Q: What does PBEsol give for Fe4Co2PdNi (P4mm)?
A: The lattice constant a is 2.671 Å and the length of lattice vector c is 12.92 Å.

Q: What does r2SCAN+rVV10 give for the neutral Se vacancy (V_Se) (site 3 of 6) in TiMo2Se6 (P3m1) (36-atom cell)?
A: The density of states within about 0.4 eV of the Fermi energy is 0.246 states/eV per atom.

Q: What does SevenNet-0 (machine-learned potential) give for a substitutional N impurity at the O site (N_O) in RbAgO2 (Pmmm) (1 in 16)?
A: The substitution energy E_sub is 3.6 eV.

Task: estimate the PBEsol result for YCuSTe (P21/c).
Answer: bulk modulus B_0 74 GPa

Q: What does r2SCAN give for Ga4PSb3 (P-43m)?
A: The bulk modulus B_0 is 60 GPa.

Q: What does N12 give for Si3GeS4Se4 (P1) (remark: doubtful: it includes the strain energy of another functional's geometry)?
A: The enthalpy of mixing ΔH_mix from the P21/c end members SiSSe and GeSSe is -0.371 meV per atom.

Q: What does r2SCAN+D3(BJ) give for P substituting for As (site 1 of 3) in ScAs3S6 (P21/m) (1 in 12) (remark: doubtful: the cells may differ in a second way, such as a distortion that only some of them made, so their differences needn't come from the stated change)?
A: The substitution energy E_sub is 0.1 eV.

Q: What does r2SCAN give for ThZn4(100) surface (I4/mmm) (6.3 Å film)?
A: The computed VBM–CBM gap is 0.0 eV.

Task: estimate the PBEsol result for a substitutional Ru impurity at the Pd site (Ru_Pd) in A15 V3Pd (Pm-3n) (1 in 8).
Answer: substitution energy E_sub -0.6 eV

Task: estimate the TM result for the neutral Cd vacancy (V_Cd) (site 3 of 7) in ordered Cd0.875Hg0.125Se (P3m1) (48-atom cell).
Answer: computed width of the largest electronic gap close to E_F 0.461 eV and computed occupied-unoccupied gap 0.000 eV

Q: What does r2SCAN give for CoNiCu4(010) surface (Cm) (7.4 Å film) (remark: doubtful)?
A: The vacuum work function is 4.4 eV.

Task: estimate the r2SCAN+rVV10 result for a neutral Mn antisite on the vanadium site (Mn_V) in K2BaMnV2O8 (P-3m1) (28-atom cell).
Answer: net spin magnetic moment per cell 12 μB and maximum local spin moment 4.366 μB

Q: What does PET-OMat-S (machine-learned potential) give for Sr4Ag (I4/m)?
A: The enthalpy of formation is -0.1 eV atom⁻¹.

Q: What does LDA give for Fe2PtAu(110) surface (P4/mmm) (3.8 Å film) (remark: doubtful: it includes the strain energy of another functional's geometry)?
A: The E_surf is 2.5 J m⁻².

Task: estimate the r2SCAN result for a substitutional W impurity at the Ni site (W_Ni) in Ni3In (P63/mmc) (1 in 18) (remark: doubtful: it includes the strain energy of another functional's geometry).
Answer: substitution energy E_sub 1.0 eV

Q: What does HSE12 give for a substitutional Au impurity at the Cd site (Au_Cd) (site 2 of 2) in Cd5HgSe6 (P31m) (1 in 15)?
A: The maximum local spin moment is 0.210 μB.